DFT results

We ran r2SCAN meta-GGA on Pt₂La₂O₇ [Fd3̄m, No. 227] and found that its atomic volume is 13.3 Å³/atom. We ran r2SCAN+rVV10 on P15S2 [P-1] and found that its atomic volume is 20.4 Å³/atom.